With scalar-relativistic MP2, we obtain for an isolated pair of neutral Re and Bi atoms (lowest electronic state found, relative to the separate atoms) (remark: not checked against measurements; lacks spin-orbit coupling, which matters here) a pair interaction energy at an interatomic distance of 2 Å of 3.167 eV, a pair interaction energy at an interatomic distance of 2.2 Å of -0.195 eV and a pair interaction energy at an interatomic distance of 2.4 Å of -0.535 eV.